Computed values

Crystal	System	Theory	Remark	Et − Ev (+2/+1), a-InGaZnO4 [eV]	Et − Ev (+1/0), a-InGaZnO4 [eV]
Cu on Ga's site near the interface of amorphous Al2O3 on amorphous InGaZnO4	1.9 Å into the amorphous InGaZnO4 from interface 1	DFT-HSE06	one site in one model; a metastable level; includes a wider rearrangement of the stack; its depth differs with its charge; this method missed its lab check	1.35	1.21